DFT results

When the titanium tantalum carbide Ti₃Ta₅C₄ (P3m1) is calculated with PBEsol (remark: doubtful: it includes the strain energy of another functional's geometry), the formation energy is -0.55 eV per atom.